{"formula": "Ga3Fe", "sg": "P42/mnm", "case": "gallium-site gold (Au_{Ga}) (2-fold site), dopant: Au, 8.33%", "xc": "DFT-r2SCAN", "remark": "doubtful", "computed occupied-unoccupied gap [eV]": 0.000}
{"formula": "Ag2CdGeTe4", "sg": "I-4", "case": "neutral Ge-on-Cd antisite, 32-atom cell", "xc": "DFT-HSE06", "computed occupied-unoccupied gap [eV]": 0.533}
{"formula": "Mg2SiO4", "sg": "P-3m1", "case": "silicon-site beryllium (Be_{Si}), on 1 of 6 sublattice sites", "xc": "M08-SO", "computed occupied-unoccupied gap [eV]": 4.444, "total spin moment per cell [μ_B]": 2, "largest local spin magnetic moment μ_spin [μ_B]": 0.538}
{"formula": "ZnCe2BaS5", "sg": "I4/mcm", "case": "neutral barium monovacancy (V_{Ba}), 36-site supercell", "xc": "B3LYP", "computed occupied-unoccupied gap [eV]": 0.448, "total spin moment per cell [μ_B]": 6, "largest local spin magnetic moment μ_spin [μ_B]": 0.954}